## HfGeSe (space group P4/nmm)
r²SCAN, for the best-conducting or the mean polarisation results
remark: above a zero of ε1 at 1.14 eV that is too damped to count
energy of the lowest-lying plasmon mode for the most conducting or the mean polarization: 19.51 eV

## Mn3Fe2Si3 (space group P6_3/mcm)
r²SCAN, for the best-conducting or the mean polarisation results
remark: above a zero of ε1 at 1.06 eV that is too damped to count
energy of the lowest-lying plasmon mode for the most conducting or the mean polarization: 20.12 eV

## Ba2ScAs2 (space group Ibam)
r²SCAN, for the best-conducting or the mean polarisation results
remark: above a zero of ε1 at 0.36 eV that is too damped to count
energy of the lowest-lying plasmon mode for the most conducting or the mean polarization: 10.09 eV

## AuBe5-type HfNi5
r²SCAN, for the best-conducting or the mean polarisation results
remark: above a zero of ε1 at 0.28 eV that is too damped to count
energy of the lowest-lying plasmon mode for the most conducting or the mean polarization: 9.67 eV

## ScZr (space group P-6m2)
r²SCAN, for the best-conducting or the mean polarisation results
remark: above a zero of ε1 at 0.48 eV that is too damped to count
energy of the lowest-lying plasmon mode for the most conducting or the mean polarization: 8.48 eV

## Sc2CoIn (space group P4/mmm)
r²SCAN+rVV10, for the best-conducting or the mean polarisation results
remark: above a zero of ε1 at 1.29 eV that is too damped to count
energy of the lowest-lying plasmon mode for the most conducting or the mean polarization: 13.17 eV

## Pd7Se4 (space group P2_12_12)
r²SCAN+rVV10, for the best-conducting or the mean polarisation results
remark: above a zero of ε1 at 0.52 eV that is too damped to count
energy of the lowest-lying plasmon mode for the most conducting or the mean polarization: 18.11 eV

## CuZn7 (space group Fm-3m)
r²SCAN, for the best-conducting or the mean polarisation results
energy of the lowest-lying plasmon mode for the most conducting or the mean polarization: 12.07 eV

## Ba7Bi3O2 (space group I4/mmm)
r²SCAN, for the best-conducting or the mean polarisation results
remark: above a zero of ε1 at 0.98 eV that is too damped to count
energy of the lowest-lying plasmon mode for the most conducting or the mean polarization: 7.60 eV

## Bi12SbO20 (space group I23)
r²SCAN, for the best-conducting or the mean polarisation results
energy of the lowest-lying plasmon mode for the most conducting or the mean polarization: 0.65 eV

## Hf2AuAl3 (space group R-3m)
r²SCAN, for the best-conducting or the mean polarisation results
remark: above a zero of ε1 at 0.96 eV that is too damped to count
energy of the lowest-lying plasmon mode for the most conducting or the mean polarization: 17.76 eV

## SrYCu10 (space group Pmmm)
r²SCAN, for the best-conducting or the mean polarisation results
energy of the lowest-lying plasmon mode for the most conducting or the mean polarization: 7.52 eV

## B2 ZrCo (space group Pm-3m)
r²SCAN, for the best-conducting or the mean polarisation results
remark: above a zero of ε1 at 1.28 eV that is too damped to count
energy of the lowest-lying plasmon mode for the most conducting or the mean polarization: 14.19 eV

## Tb5Tl3 (space group I4/mcm)
r²SCAN, for the best-conducting or the mean polarisation results
remark: above a zero of ε1 at 0.54 eV that is too damped to count
energy of the lowest-lying plasmon mode for the most conducting or the mean polarization: 12.68 eV

## Ni2TaAl (space group Fm-3m)
r²SCAN, for the best-conducting or the mean polarisation results
remark: above a zero of ε1 at 1.51 eV that is too damped to count
energy of the lowest-lying plasmon mode for the most conducting or the mean polarization: 16.69 eV

## SmPtGe2 (space group Immm)
r²SCAN, for the best-conducting or the mean polarisation results
remark: above a zero of ε1 at 1.21 eV that is too damped to count
energy of the lowest-lying plasmon mode for the most conducting or the mean polarization: 15.99 eV

## Y3Bi2Te (space group Immm)
r²SCAN+rVV10, for the best-conducting or the mean polarisation results
energy of the lowest-lying plasmon mode for the most conducting or the mean polarization: 1.02 eV

## Ba2Bi3 (space group Immm)
r²SCAN, for the best-conducting or the mean polarisation results
remark: above a zero of ε1 at 1.35 eV that is too damped to count
energy of the lowest-lying plasmon mode for the most conducting or the mean polarization: 9.56 eV

## Sr2PtAs2 (space group C2/m)
r²SCAN, for the best-conducting or the mean polarisation results
remark: above a zero of ε1 at 1.64 eV that is too damped to count
energy of the lowest-lying plasmon mode for the most conducting or the mean polarization: 13.67 eV

## Sm2TlH2 (space group I4/mmm)
r²SCAN, for the best-conducting or the mean polarisation results
remark: above a zero of ε1 at 1.04 eV that is too damped to count
energy of the lowest-lying plasmon mode for the most conducting or the mean polarization: 11.46 eV

## Zr3Co8Cu (space group R3m), wavelength: 633, thickness: 10
r²SCAN, for the best-conducting or the mean polarisation results
remark: above a zero of ε1 at 0.71 eV that is too damped to count
energy of the lowest-lying plasmon mode for the most conducting or the mean polarization: 16.00 eV

## Bi2IrO6 (space group P4_2/mnm)
r²SCAN, for the best-conducting or the mean polarisation results
energy of the lowest-lying plasmon mode for the most conducting or the mean polarization: 1.91 eV

## YNiIn2 (space group Cmcm)
r²SCAN+rVV10, for the best-conducting or the mean polarisation results
remark: above a zero of ε1 at 1.08 eV that is too damped to count
energy of the lowest-lying plasmon mode for the most conducting or the mean polarization: 12.73 eV

## SrNiIn4 (space group Cmcm)
r²SCAN, for the best-conducting or the mean polarisation results
energy of the lowest-lying plasmon mode for the most conducting or the mean polarization: 11.58 eV

## BaPdGe2 (space group Pmmn)
r²SCAN, for the best-conducting or the mean polarisation results
remark: above a zero of ε1 at 1.62 eV that is too damped to count
energy of the lowest-lying plasmon mode for the most conducting or the mean polarization: 12.20 eV

## L12 MnNi3
r²SCAN, for the best-conducting or the mean polarisation results
remark: above a zero of ε1 at 1.66 eV that is too damped to count
energy of the lowest-lying plasmon mode for the most conducting or the mean polarization: 7.74 eV

## Zr3Zn2O (space group P4_132)
r²SCAN, for the best-conducting or the mean polarisation results
remark: above a zero of ε1 at 0.81 eV that is too damped to count
energy of the lowest-lying plasmon mode for the most conducting or the mean polarization: 15.01 eV

## Na2ZnIn3 (space group R-3m)
r²SCAN, for the best-conducting or the mean polarisation results
energy of the lowest-lying plasmon mode for the most conducting or the mean polarization: 10.68 eV

## LaCu6Ag6 (space group Immm)
r²SCAN, for the best-conducting or the mean polarisation results
energy of the lowest-lying plasmon mode for the most conducting or the mean polarization: 8.23 eV

## LiSr3Al (space group Cmcm)
r²SCAN+rVV10, for the best-conducting or the mean polarisation results
energy of the lowest-lying plasmon mode for the most conducting or the mean polarization: 9.27 eV

## Ti5Al3C (space group P6_3/mcm), wavelength: 633, thickness: 10
PBEsol, for the best-conducting or the mean polarisation results
remark: above a zero of ε1 at 3.83 eV that is too damped to count
energy of the lowest-lying plasmon mode for the most conducting or the mean polarization: 16.29 eV

## HfNi2Si3 (space group I4/mmm)
r²SCAN, for the best-conducting or the mean polarisation results
remark: above a zero of ε1 at 1.12 eV that is too damped to count
energy of the lowest-lying plasmon mode for the most conducting or the mean polarization: 19.95 eV